{"formula": "BiSn2Ga", "sg": "I-42d, tetragonal", "xc": "r²SCAN+rVV10", "calculated Eg [eV]": 0.00}
{"formula": "Cu2Al2SeS3", "sg": "C2", "xc": "r²SCANh", "net magnetization [μ_B/atom]": 0.00}
{"formula": "ZnTi2B2", "sg": "P-6m2, hexagonal", "xc": "r²SCAN", "heat of formation [eV/atom]": -0.68}
{"formula": "NiAs-type CuSn", "sg": "P63/mmc", "xc": "r²SCAN", "shear elastic modulus [GPa]": 42, "Young's modulus (Y) [GPa]": 109}
{"formula": "RuMo6Ti", "sg": "P4/mmm, tetragonal", "xc": "r²SCAN", "cell volume per atom [A^3/atom]": 15.5}
{"formula": "CrBa3O6", "sg": "Cmc21, orthorhombic", "xc": "r²SCAN+U", "calculated Eg [eV]": 0.94}
{"formula": "AgAlGeSe4", "sg": "I-4", "xc": "G0W0@r²SCAN, with spin-orbit coupling where it matters, averaged at 300 K, over all directions", "mean G₀W₀ electron effective mass [m0]": 0.24}
{"formula": "Ba3Cu4Sb4", "sg": "C2/m", "xc": "r²SCAN", "ρ [g/cm³]": 6.49, "ΔE vs. competing phases [meV per atom]": 26, "cohesive energy per atom [eV/atom]": 3.57, "DOS at EF [per eV per atom]": 0.16}
{"formula": "GaZrSe", "sg": "P4/nmm", "case": "temperature: 300, grain: 1", "xc": "Boltzmann equation in the hybrid HSE06", "HSE06 mean relative line width of the phonon modes at 300 K from the Peierls-Boltzmann equation [%]": 1.20, "relative weight of the Wigner coherence term in κ_lat at 300 K (BTE with the HSE06 hybrid functional) [%]": 3.00}
{"formula": "Li2EuSiSe4", "sg": "I-42m", "xc": "r²SCAN", "ρ [g/cm³]": 4.55, "ΔE vs. competing phases [meV per atom]": 4, "cohesive energy per atom [eV/atom]": 3.88}
{"formula": "Mn2ScSiC", "sg": "Cmcm, orthorhombic", "xc": "r²SCAN", "heat of formation [eV/atom]": -0.45}
{"formula": "Fe3Sc2Si(11-20) surface", "sg": "P63/mmc, hexagonal", "xc": "r²SCAN", "surface energy [J m⁻²]": 2.12}